DFT results

1. alpha-quartz silica (P3221, no. 154), sulfur-gallium pair (S_O–Ga_Si), charge +2, spin 1/2, about C1 symmetry, nucleus: O with 1 Si at 1.62 Å and 1 Ga at 1.75 Å, 2.78 Å from the atom with the most spin: HSE06 ¹⁷O A_iso -19.4 MHz, anisotropic part b of the ¹⁷O hyperfine interaction (A∥ = a_iso + 2b) -6.30 MHz, ¹⁷O quadrupolar coupling constant C_Q -6.00 MHz, electric field gradient asymmetry parameter 0.23, Voronoi atomic spin population ρ 0.041 electrons, PAW-sphere s spin population of the atom 0.002 electrons
2. α-alumina, calcium-calcium pair (Ca_Al–Ca_Al), charge -1, spin 1/2, about C1 symmetry, nucleus: O with 3 Al at 1.85 to 1.96 Å and 1 Ca at 2.40 Å, 2.2 Å from the atom with the most spin: HSE06 ¹⁷O A_iso -60.4 MHz, anisotropic part b of the ¹⁷O hyperfine interaction (A∥ = a_iso + 2b) -70.2 MHz, ¹⁷O quadrupolar coupling constant C_Q -6.60 MHz, electric field gradient asymmetry parameter 0.35, Voronoi atomic spin population ρ 0.425 electrons, PAW-sphere s spin population of the atom 0.010 electrons